formula & symmetry & method & formation energy [eV per atom] & lab value \\
\hline
Au2Sc2SnS4 & Cm & r²SCAN+rVV10 & -1.29 & - \\
Na3Cu3O4 & P-1 & r²SCAN+U & -1.15 & - \\
Cr$_9$Te & P4/mmm, no. 123 & r²SCAN+rVV10 & 0.16 & - \\
Sn$_2$OS$_3$ & P$\bar{1}$, no. 2 & r²SCAN+rVV10 & -0.76 & - \\
CuSiO$_3$ & Amm2, no. 38 & r²SCAN+U+rVV10 & -2.11 & - \\
MgAlSb & P3m1, no. 156 & r²SCAN+rVV10 & -0.27 & - \\
ilmenite-type LiAsO$_3$ & - & r2SCAN & -1.72 & - \\
rhombohedral Bi2Se3 & R-3m & r²SCAN+rVV10 & -0.44 & formation enthalpy = -145.5 kJ/mol, or -0.3016 eV/atom (298.15 K) \\
PdCu$_2$Bi & P3, no. 143 & r²SCAN+rVV10 & 0.00 & - \\
BaRu$_2$O$_5$ & P$\bar{3}$m1, no. 164 & r2SCAN & -1.69 & - \\
KLaReTcO$_6$ & C2/m, no. 12 & HSE06 & -2.12 & - \\
CdAl2SnAs4 & I-4 & r²SCAN+rVV10 & -0.38 & - \\
ZnIn$_2$SnSb$_4$ & P$\bar{4}$2$_1$m, no. 113 & r²SCAN+rVV10 & -0.14 & - \\
V$_4$Si & P2$_1$3, no. 198 & r2SCAN & -0.25 & - \\
MoNi$_3$As$_3$ & Pmmn, no. 59 & r²SCAN+rVV10 & -0.21 & - \\
PtTi2Te4 & P21/m & r²SCAN+rVV10 & -0.71 & - \\